HISS predicts that a rhodium dopant on an aluminum site (Rh(Al)) in Cr3Si-type triniobium aluminide (substitution level 1/8) has an average DOS within approximately ±0.4 eV of the Fermi level of 0.837 states/eV per atom.

DFT-PBEsol gives Nb₄CrFeB₄ (P4/m) a B0 of 270 GPa.